Calculated properties

| Compound | Space group | Theory | Result |
|---|---|---|---|
| tetragonal BaNiRuP2 | #119 | r2SCAN meta-GGA | reflectance (450 nm) 34 %; reflectance (550 nm) 38 %; reflectance (633 nm) 44 %; reflectance (650 nm) 45 % |
| tetragonal Ce2Th3O9 | #119 | r2SCAN+U | energy above hull 45 meV/atom; density 8.42 g/cm³ |
| monoclinic rubidium tantalate | #12 | r2SCAN meta-GGA | mean electron mass 5.00 m_e |
| monoclinic Ag4GeTe3 | #9 | r2SCAN+rVV10 | computed band gap 0.31 eV |